Simulation summary

* W2S3Se (P-6m2, hexagonal), 15% unlike-species pairs, P-6m2 ordering: HSE06 calculated Eg 1.57 eV
* NbTaCo2O8 (C2/m, monoclinic): PBE+U magnetic moment 0.00 μB per atom
* SnIn2NiO6 (P-6m2, hexagonal): r2SCAN (remark: doubtful: it includes the strain energy of another functional's geometry) formation energy -1.53 eV/atom
* ZnMnSe2 (P3m1, trigonal), biaxially strained by -1.6% in the (11-20) plane: MACE-MPA-0 (machine-learned potential) strain energy 2.741 meV atom⁻¹, avg. in-plane stress (+ = tension) -1.074 GPa